Computed values

According to DFT-HSE06, Nb2TiMo (space group F-43m, no. 216) (cell parameters taken from Nb2WMo) has a density of states within about 0.2 eV of the Fermi level of 1.139 states/eV per atom and a mean Fermi velocity of 5.943 10⁵ m/s.
According to DFT-PBEsol, Mn3N (space group P-6m2, no. 187) has a density of states within about 0.2 eV of the Fermi level of 0.666 states/eV per atom and a mean Fermi velocity of 3.420 10⁵ m/s.
According to DFT-HSE06, MoVN (space group P3m1) has a density of states within about 0.2 eV of the Fermi level of 0.511 states/eV per atom and a mean Fermi velocity of 6.093 10⁵ m/s.
According to DFT-HSE06, La2CuO2 (space group I4/mmm, no. 139) (cell parameters taken from La2ZnO2) has a density of states within about 0.2 eV of the Fermi level of 0.277 states/eV per atom.